Simulation summary

With rev-vdW-DF2, we obtain for the band of the skeletal bend at CH bonded to two C and Hf (mixed with the skeletal bend at Hf bonded to five C, N and two O; bend of CH bonded to two C and Hf; 2 modes per cell) at the reacting site before the step O-H* + (O)2Hf(C5H5)(NMe2)* → (O)3Hf(C5H5)* + HNMe2 (earlier: HfCp(NMe2)3 binds at O-H and loses NMe2 as HNMe2, then the grafted group loses NMe2 as HNMe2 to another O-H) on a-SiO₂ with 4.1 surface OH sites per nm² (1.5 nm² cell) (remark: not checked against measurements; one small patch, and a learned potential made the glass) an IR intensity per cell from the dynamic dipole normal to the surface of 0.2 km/mol.